Q: What does r2SCAN, against HSE06's band edges give for interstitial F in BaSn3O4 [P-62c]?
A: The donor CTL below the CB minimum is 1.70 eV, the acceptor ionization energy ΔE_A from the valence band edge is 0.99 eV and the deepest defect level measured from the nearest band edge is 0.99 eV.

Task: estimate the r²SCAN result for Sr7Bi3O2 [I4/mmm].
Answer: mean atomic volume 30.3 Å³/atom

Q: What does HSE give for Be15PbGe16P32 [P-4]?
A: The formation enthalpy is -0.28 eV per atom.

Task: estimate the r²SCAN result for interstitial B in Cu8Ge3 [C2/m].
Answer: B binding energy (one added atom) -1.71 eV, volume change on inserting one B atom 12.2 Å^3 and ΔM_tot of the cell on adding one B atom 0.00 μ_B

Q: What does r2SCANh give for HgZn15Ti16O48 [R3]?
A: The formation enthalpy is -2.63 eV per atom.

Q: What does r²SCAN give for a (310)-oriented surface of Ta3Al [Pm-3n]?
A: The surface energy σ is 2.48 J m-2.

Q: What does r²SCAN give for a (105)-oriented surface of LaPd2Ge2 [I4/mmm]?
A: The workfunction is 3.64 eV.

Task: estimate the r2SCAN+rVV10 result for Hg3BeTe4 [I-42m].
Answer: mass density 7.48 g/cm3, E_compound − E_competing phases 14 meV/atom and energy of cohesion 2.22 eV per atom

Task: estimate the r²SCAN result for a (131)-oriented surface of CeCu2Si [Cmcm] (remark: on (131), with the saddle 1.40 eV below the gas).
Answer: activation barrier E_a for dissociative adsorption of CO2(g) calculated with the r2SCAN functional 0.00 eV

Task: estimate the r2SCAN+rVV10 result for rhombohedral PdAl.
Answer: total magnetic moment per atom 0.00 μB/atom

Task: estimate the r2SCAN+rVV10 result for a (201)-oriented surface of ScIrGe [Pnma].
Answer: workfunction 4.04 eV

Task: estimate the r2SCANh result for Ca23CuSn4O32 [Amm2].
Answer: mass density 3.85 g/cm3 and E_compound − E_competing phases 34 meV/atom

Task: estimate the r2SCAN+rVV10, against HSE06's band edges result for a H_i center in PtS2 [P-3m1] (remark: relaxed again to a c axis 8% longer than its try's).
Answer: deepest defect level measured from the nearest band edge 0.35 eV, donor CTL below the CB minimum 0.35 eV, acceptor ionization energy ΔE_A from the valence band edge 0.87 eV and E_f(H_i⁺, E_F = E_VBM) 0.84 eV

Q: What does r²SCAN give for IrAg3 [Cmmm]?
A: The calculated band gap E_g is 0.00 eV.

Q: What does r²SCAN give for HfZrAu2Ga2 [P-6m2]?
A: The total magnetic moment per atom is 0.00 μB/atom.

Task: estimate the r²SCAN result for Sc4HfN4 [C2/m].
Answer: mass density 5.96 g/cm3, E_compound − E_competing phases 19 meV/atom, energy of cohesion 6.56 eV per atom and total DOS at the Fermi energy 0.25 per eV per atom